1. isolated Fe adatom on Cu(111): r²SCAN+rVV10 (remark: this method missed its lab check on barriers) lowest hopping diffusion barrier 0.054 eV
2. individual Ru ad-atom on Ru(0001) whose topmost layer has one in four atoms replaced by Cu: r²SCAN+rVV10 (remark: not checked against measurements; the slab's magnetism may be an artefact; the added element's arrangement is assumed) lowest hopping diffusion barrier 1.074 eV
3. isolated H adatom on Mo(110): r²SCAN+rVV10 (remark: this method missed its lab check on barriers) lowest hopping diffusion barrier 0.102 eV, Ed (hopping, second easiest direction) 0.190 eV
4. a single Ir adatom on W(110) under 1.5% of biaxial tension: RPBE (remark: not checked against measurements) lowest hopping diffusion barrier 0.802 eV